Calculated properties

[r2SCAN shifted to the HSE06 gap] KPuGeO5 in C2/c: n (λ = 589 nm, E nearly ⊥ bc) = 2.02, refractive index along the b axis at 589 nm = 2.05, n (λ = 589 nm, E at 4° to c) = 2.30
[r2SCAN shifted to the HSE06 gap] BaMo2TeO9 in P2_1: n (λ = 589 nm, E at 37° to c) = 2.16, refractive index for 589 nm light polarised at an angle of 37° to the a-axis = 2.28, refractive index along the b axis at 589 nm = 2.30
[r2SCAN+U shifted to the HSE06 gap] BaMo2O2(P2O7)2 in P2_1/c: refractive index for 589 nm light polarised at an angle of 9° to the a-axis = 1.80, refractive index along the b axis at 589 nm = 1.80, refractive index approximately perpendicular to (001) at a wavelength of 589 nm = 1.92
[r2SCAN+rVV10 shifted to the HSE06 gap] C13H10FNO in P-1: principal refractive index at 589 nm approximately along b* = 1.61, refractive index for 589 nm light polarised at an angle of 8° to the a-axis = 1.92, n (λ = 589 nm, E at 18° to c) = 2.12